Calculated properties

According to RPBE//rev-vdW-DF2, SiHN(C(CH<sub>3</sub>)(NCH<sub>3</sub>))(CH<sub>3</sub>)* → SiN(C(CH<sub>3</sub>)(NCH<sub>3</sub>))(CH<sub>3</sub>)* + H* on the Ru(10-15) surface has an E<sub>TS</sub> − E<sub>IS</sub>, with the adsorbed reactant as initial state of 0.02 eV.